DFT (PBEsol) predicts that Al6N2P3As (space group Cm) (remark: doubtful: the gap is so narrow that the bands may be inverted) has an electron effective mass of 0.16 m_0.
MS-PBEl predicts that PbLa2Ge2 (space group P4/mbm) has an electronic DOS in a window of about ±0.4 eV centered on the Fermi energy of 0.432 states/eV per atom.
BLYP predicts that CuMnZr2 (space group P4/mmm) has an electronic DOS in a window of about ±0.2 eV centered on the Fermi energy of 0.924 states/eV per atom and a mean Fermi speed of 3.469 10⁵ m/s.
r2SCAN meta-GGA predicts that Au incorporated on the Co sublattice (Au_{Co}) in NiCoTaSi3 (space group R3m) (sublattice concentration 1/4) (remark: doubtful: the average over energy may be far from the value at the Fermi level itself, and can even change the other way) has an electronic DOS in a window of about ±0.4 eV centered on the Fermi energy of 0.301 states/eV per atom.